DFT results

formula & symmetry & case & expt. & theory & remark & calculated band gap [eV] \\
\hline
ordered Ga0.75Al0.25As & No. 115 & under biaxial strain of +1% in the (001) plane & Ga0.75Al0.25As (alloy, F-43m): band gap 1.81 eV (film, 300 K, direct, reflectivity) & GW (G0W0 from PBE) & - & 1.29 \\
alpha-zirconium monosilicide & - & shear strain of +1.12% between the [010] and [100] directions & unstrained ZrSi (B27, Pnma): band gap 0 eV (metallic, no gap) & DFT-PBEsol & - & 0.00 \\
cubic perovskite caesium calcium fluoride & No. 221 & under biaxial strain of +2% in the (001) plane & - & HSE06@PBE & - & 8.82 \\
SrGa2PbO6 & No. 148 & P = 3 GPa & - & DFT-HSE06 & - & 3.76 \\
VSe2 & - & sheet, +2.4% biaxial strain in its plane & - & DFT-HSE06 & not the ground state & 0.00 \\
TiNbO4 & No. 119 & - & - & DFT-HSE06 & - & 0.00 \\
In2AlN3 & No. 36 & - & - & DFT-HSE06 & - & 2.09 \\
PbTiS3 & No. 221 & - & - & DFT-r2SCAN & - & 0.00 \\
ordered TlBr0.5I0.5 & No. 123 & - & - & HSE06@PBE & - & 2.55 \\
carbon & No. 69 & shear strain of +3% between the [010] and [001] directions & unstrained C (phase not stated): band gap 5.5 eV (293 K, insulating carbon) & HSEsol & - & 0.00 \\
W2Mo2S3Se5 & Cm & +1% biaxial strain in the (100) plane & - & PBE+D3(BJ) & - & 0.73 \\
Ba2SbI & No. 156 & constrained to the Pb2SbI lattice & - & PBEsol+D3(BJ) & - & 0.65 \\